Simulation summary

| Crystal | Space group | Theory | Remark | Result | measured |
|---|---|---|---|---|---|
| NaH | Fm-3m | DFT (PBEsol) | - | crystallographic density Dx 1.447 g cm⁻³; ⟨dNN⟩ 2.397 Å; length of lattice vector a 4.794 Å; average distance from the Na site to its 6 nearest neighbors 2.397 Å | density 1.4 g/cm³ (rock-salt), a = 4.89 Å (rock salt) |
| AsLiMn | No. 129 | DFT (PBEsol) | - | crystallographic density Dx 5.287 g cm⁻³; ⟨dNN⟩ 2.479 Å; length of lattice vector a 3.677 Å; lattice parameter c 6.356 Å; average distance from the Mn site to its 4 nearest neighbors 2.389 Å | AsLiMn (LiMnP type, P4/nmm): density 4.02 g/cm³ (measured density) |
| AgGaSTe | No. 39 | DFT (PBEsol) | - | crystallographic density Dx 5.518 g cm⁻³; ⟨dNN⟩ 2.442 Å; length of lattice vector a 8.400 Å; unit-cell parameter b 8.313 Å; lattice parameter c 11.63 Å; average distance from the Ag site to its 4 nearest neighbors 2.638 Å | - |
| InAg7O4 | C2/m | DFT (PBE) | - | crystallographic density Dx 6.702 g cm⁻³; ⟨dNN⟩ 2.111 Å; length of lattice vector a 7.194 Å; unit-cell parameter b 6.699 Å; lattice parameter c 9.717 Å; lattice angle β of the conventional cell 98.84 ° | - |
| BaCaO6Sn2 | No. 123 | DFT (PBE) | - | crystallographic density Dx 6.035 g cm⁻³; ⟨dNN⟩ 2.219 Å; length of lattice vector a 4.128 Å; lattice parameter c 8.247 Å; average distance from the Sn site to its 6 nearest neighbors 2.064 Å | - |
| NbPtS4 | No. 10 | PBE+D3(BJ) | - | crystallographic density Dx 6.128 g cm⁻³; ⟨dNN⟩ 2.422 Å; length of lattice vector a 5.429 Å; unit-cell parameter b 3.493 Å; lattice parameter c 5.948 Å; lattice angle β of the conventional cell 90.86 ° | - |
| Li2O6TaV | No. 148 | DFT (PBEsol) | - | crystallographic density Dx 5.765 g cm⁻³; ⟨dNN⟩ 1.902 Å; length of lattice vector a 5.032 Å; lattice parameter c 13.47 Å; average distance from the V site to its 6 nearest neighbors 1.869 Å | - |
| ZnCrTe2 | Pmmm | DFT (PBEsol) | not the ground state | crystallographic density Dx 6.954 g cm⁻³; ⟨dNN⟩ 2.805 Å; length of lattice vector a 3.922 Å; unit-cell parameter b 4.011 Å; lattice parameter c 5.655 Å; average distance from the Cr site to its 6 nearest neighbors 2.813 Å | - |